DFT results

Q: What does r2SCAN meta-GGA give for AlPtSr$_2$O$_6$ (space group R$\bar{3}$m, No. 166)?
A: The mean Sr Bader volume is 16.2 Å^3, the mean Pt Bader volume is 11.3 Å^3, the mean Al Bader volume is 3.1 Å^3 and the mean O Bader volume is 12.6 Å^3.

Task: estimate the r2SCAN meta-GGA result for Zr2Pt4Zn3 (space group C2/m).
Answer: mean Zr Bader volume 12.4 Å^3, mean Pt Bader volume 20.5 Å^3 and mean Zn Bader volume 12.3 Å^3

Q: What does r2SCAN meta-GGA give for zinc antimonate (space group P$\bar{3}$1m, No. 162)?
A: The mean Zn Bader volume is 9.6 Å^3, the mean Sb Bader volume is 8.9 Å^3 and the mean O Bader volume is 12.9 Å^3.

Task: estimate the r²SCAN+rVV10 result for InNa$_5$Se$_4$ (space group P2$_1$/m, No. 11).
Answer: mean Na Bader volume 10.2 Å^3, mean In Bader volume 21.2 Å^3 and mean Se Bader volume 46.0 Å^3